Q: What does r²SCAN give for the (102) surface plane of PtCu3Be4 (I4/mmm)?
A: The work function is 4.48 eV.

Q: What does r²SCAN give for the (0001) surface plane of Zr3O2 (R-3c)?
A: The work function is 4.10 eV.

Task: estimate the r²SCAN result for the (102) surface plane of TaW2Si6 (I4/mmm).
Answer: work function 4.97 eV

Task: estimate the r²SCAN result for the (201) surface plane of Hf2O (Pnnm).
Answer: work function 3.10 eV

Task: estimate the r²SCAN result for the (001) surface of HfZrCu (P4/nmm).
Answer: work function 3.86 eV

Task: estimate the r²SCAN result for the (112) surface plane of TaCuSi (I4/mmm).
Answer: work function 4.75 eV

Q: What does r2SCAN+rVV10 give for the (001) surface of Mg2Ti6Zn (I4/mmm)?
A: The work function is 3.91 eV.

Task: estimate the r²SCAN result for the (105) surface plane of NiGa4Al5 (P4/mmm) (treated as non-magnetic).
Answer: work function 4.22 eV

Q: What does r²SCAN give for the (100) surface plane of GdFeNi2Cu2 (Cmmm)?
A: The work function is 3.85 eV.

Q: What does r²SCAN give for the (110) surface plane of Os4AlSi3 (P4/mmm)?
A: The work function is 5.11 eV.

Task: estimate the r²SCAN result for the (110) surface plane of WMo2Tc (Fm-3m).
Answer: work function 4.66 eV

Q: What does r²SCAN give for the (111) surface plane of Y2NiZn (Fm-3m) (treated as non-magnetic)?
A: The work function is 3.11 eV.

Q: What does r2SCAN+rVV10 give for the (114) surface of In5SbTe4 (I4/mmm)?
A: The work function is 4.51 eV.

Task: estimate the r²SCAN result for the (21-31) surface plane of ScTa3O6 (R-3).
Answer: work function 4.03 eV

Task: estimate the r²SCAN result for the (121) surface of Sc2NbC3 (Immm).
Answer: work function 2.99 eV

Q: What does r²SCAN give for the (221) surface plane of A15 W3Si?
A: The work function is 4.31 eV.

Task: estimate the r2SCAN+rVV10 result for the (105) surface of ZnInN2 (I-42d).
Answer: work function 3.71 eV

Task: estimate the r²SCAN result for the (001) surface plane of TaPdPt2 (P21/m).
Answer: work function 4.98 eV

Task: estimate the r²SCAN result for the (01-18) surface plane of MgPdSn (R-3m).
Answer: work function 4.24 eV

Q: What does PBEsol give for the (001) surface plane of ordered Hf0.5Ti0.5N (I41/amd)?
A: The work function is 2.56 eV.

Q: What does r²SCAN give for the (001) surface plane of MgAlB4 (Immm)?
A: The work function is 4.21 eV.

Q: What does r²SCAN give for the (0001) surface of Os2B (P63/mmc)?
A: The work function is 4.63 eV.

Q: What does r²SCAN give for the (110) surface plane of Ba2ScIrO6 (Fm-3m)?
A: The work function is 4.33 eV.

Q: What does r2SCAN+rVV10 give for the (10-11) surface of YRh3Bi2 (P6/mmm)?
A: The work function is 3.82 eV.

Task: estimate the PBEsol result for the (100) surface plane of Ti4ON4 (I4/m).
Answer: work function 4.00 eV

Task: estimate the r2SCAN+rVV10 result for the (101) surface plane of titanium tritelluride (P21/m).
Answer: work function 4.65 eV

Q: What does r2SCAN+rVV10 give for the (011) surface plane of Cs2BaIr (Cmcm)?
A: The work function is 1.93 eV.

Q: What does r²SCAN give for the (112) surface plane of Co5Ge2B (I4/mcm)?
A: The work function is 4.70 eV.

Task: estimate the r2SCAN+rVV10 result for the (211) surface plane of In2Te (P4/nmm).
Answer: work function 4.29 eV

Task: estimate the r²SCAN result for the (001) surface plane of Ta2VRe2 (I4/mmm).
Answer: work function 4.29 eV

Q: What does r²SCAN give for the (0001) surface plane of ThMg2Bi2 (P-3m1)?
A: The work function is 3.31 eV.

Q: What does r²SCAN give for the (101) surface plane of CoPt (Pmma)?
A: The work function is 4.62 eV.